Simulation summary

A N–F defect pair (N_i–F_O) in monoclinic HfO2 (charge +1, spin 1/2, on the O site with 3 Hf at a mean 2.08 Å, about C1 symmetry, nucleus: Hf with 6 O at 2.11 to 2.21 Å, 1 N at 2.20 Å and 1 F at 2.26 Å, 2.2 Å from the atom with the most spin) was studied in HSE06 (remark: this charge is never the stable one; the isotropic part lacks core polarization), where its smallest-magnitude principal value of the ¹⁷⁷Hf hyperfine tensor equals -11.7 MHz, its principal component of A(¹⁷⁷Hf) with the second-largest magnitude equals -13.2 MHz and its ¹⁷⁷Hf A-tensor eigenvalue of largest magnitude equals -13.7 MHz.